First-principles data

Within transition-state theory on ωB97M-V//r2SCAN+rVV10, H2 adsorbed on methylated amorphous SiO2 (a model of SiOCH), with 2.8 Si-CH3 and 1.4 OH per nm², carrying the product of O-H* + RuCp2 → O-Ru(C5H5)* + CpH (1.45 nm² cell) (remark: not checked against measurements; one patch of a glass that a learned potential made; the slab may have a lower form) is found to have a molecular desorption activation energy from the local Arrhenius slope at 250 °C of 0.36 eV, a log10 of the molecular desorption rate constant in s⁻¹ at 150 °C of 11.1, a log10 of the molecular desorption rate constant in s⁻¹ at 250 °C of 11.9, a log10 of the molecular desorption rate constant in s⁻¹ at 350 °C of 12.4 and a log10 of the molecular desorption rate constant in s⁻¹ at 450 °C of 12.8.
(2,4-dimethylpentadienyl)(ethylcyclopentadienyl)ruthenium adsorbed on OH-covered Cu$_{2}$O(100) (5.6 bridging OH per nm²), a model for native Cu oxide (slab cell with a surface area of 1.43 nm²) was studied in transition-state theory on HSE06-D3(BJ)//r2SCAN+rVV10 (remark: not checked against measurements; crowded by its periodic images), where its molecular desorption activation energy from the local Arrhenius slope at 250 °C equals 1.15 eV, its log10 of the molecular desorption rate constant in s⁻¹ at 150 °C equals 4.1, its log10 of the molecular desorption rate constant in s⁻¹ at 250 °C equals 6.7, its log10 of the molecular desorption rate constant in s⁻¹ at 350 °C equals 8.5 and its log10 of the molecular desorption rate constant in s⁻¹ at 450 °C equals 9.7.
Within transition-state theory on r2SCAN+rVV10, benzenethiol adsorbed on amorphous Al$_{2}$O$_{3}$ with 7.2 OH/nm² (slab cell with a surface area of 1.11 nm²) (remark: not checked against measurements; one patch of a glass that a learned potential made; the slab has a lower form) is found to have a molecular desorption activation energy from the local Arrhenius slope at 250 °C of 0.95 eV, a log10(A$_{des}$ / s⁻¹) for molecular desorption at 250 °C of 17.5, a log10 of the molecular desorption rate constant in s⁻¹ at 150 °C of 6.2, a log10 of the molecular desorption rate constant in s⁻¹ at 250 °C of 8.4, a log10 of the molecular desorption rate constant in s⁻¹ at 350 °C of 9.9 and a log10 of the molecular desorption rate constant in s⁻¹ at 450 °C of 10.9.
Within transition-state theory on optB88-vdW//r2SCAN+rVV10, MoOF4 adsorbed on a full inhibitor layer of acetic acid (bound by AcOH + NH2* → C2H3O2* + NH3; 4.3 per nm²), less one molecule per cell, on a-Si$_{3}$N$_{4}$ with 4.3 NH$_{2}$/nm² and 4.3 NH/nm² (slab cell with a surface area of 1.16 nm²) (remark: not checked against measurements; one patch of a glass that a learned potential made; the slab has a lower form; with estimated vibrations) is found to have a molecular desorption activation energy from the local Arrhenius slope at 400 °C of 1.22 eV, a log10 of the molecular desorption rate constant in s⁻¹ at 250 °C of 5.2, a log10 of the molecular desorption rate constant in s⁻¹ at 400 °C of 7.9 and a log10 of the molecular desorption rate constant in s⁻¹ at 550 °C of 9.5.
Within transition-state theory on r2SCAN+rVV10, butanethiol adsorbed on (2×1)-O/Mo(110) with 1/2 ML of O at 3-fold sites (slab cell with a surface area of 1.12 nm²) (remark: not checked against measurements) is found to have a molecular desorption activation energy from the local Arrhenius slope at 250 °C of 1.36 eV, a log10(A$_{des}$ / s⁻¹) for molecular desorption at 250 °C of 17.8, a log10 of the molecular desorption rate constant in s⁻¹ at 150 °C of 1.7, a log10 of the molecular desorption rate constant in s⁻¹ at 250 °C of 4.8, a log10 of the molecular desorption rate constant in s⁻¹ at 350 °C of 6.9 and a log10 of the molecular desorption rate constant in s⁻¹ at 450 °C of 8.4.
Tetrakis(tert-butoxo)hafnium adsorbed on bare W(110) (1.48 nm² cell) was studied in transition-state theory on r2SCAN+rVV10, where its molecular desorption activation energy from the local Arrhenius slope at 250 °C equals 3.45 eV, its log10(A$_{des}$ / s⁻¹) for molecular desorption at 250 °C equals 24.3, its log10 of the molecular desorption rate constant in s⁻¹ at 150 °C equals -16.8, its log10 of the molecular desorption rate constant in s⁻¹ at 250 °C equals -8.9, its log10 of the molecular desorption rate constant in s⁻¹ at 350 °C equals -3.6 and its log10 of the molecular desorption rate constant in s⁻¹ at 450 °C equals 0.2.
RuO4 adsorbed on a full inhibitor layer of ethanethiol (bound by EtSH → C2H5S* + ½ H2; 5.0 per nm²), less one molecule per cell, on pristine TiN(100) (slab cell with a surface area of 1.78 nm²) was studied in transition-state theory on rev-vdW-DF2//r2SCAN+rVV10 (remark: not checked against measurements; with estimated vibrations), where its molecular desorption activation energy from the local Arrhenius slope at 250 °C equals 5.62 eV, its log10 of the molecular desorption rate constant in s⁻¹ at 150 °C equals -49.1, its log10 of the molecular desorption rate constant in s⁻¹ at 250 °C equals -36.3 and its log10 of the molecular desorption rate constant in s⁻¹ at 350 °C equals -27.6.
H2 adsorbed on a full inhibitor layer of (dimethylamino)trimethylsilane (bound by SiMe3(NMe2) + H* → SiC3H9* + C2H7N; 3.9 per nm²) on amorphous Ta$_{2}$O$_{5}$ with 4.7 OH/nm² (slab cell with a surface area of 1.27 nm²) was studied in transition-state theory on optB88-vdW//r2SCAN+rVV10 (remark: r2SCAN+rVV10 missed its lab check on layers' densities and losses; one patch of a glass that a learned potential made; the slab has a lower form), where its molecular desorption activation energy from the local Arrhenius slope at 250 °C equals 0.01 eV, its log10 of the molecular desorption rate constant in s⁻¹ at 150 °C equals 12.1, its log10 of the molecular desorption rate constant in s⁻¹ at 250 °C equals 12.1, its log10 of the molecular desorption rate constant in s⁻¹ at 350 °C equals 12.1 and its log10 of the molecular desorption rate constant in s⁻¹ at 450 °C equals 12.1.